Computed values

FeGa2Te4 (P-42m), ε_[001] = -3.6%, uniaxial by PET-OMat-S (machine-learned potential) (remark: not the ground state) -> lowest optical phonon at the zone centre (negative if imaginary) 55.75 cm⁻¹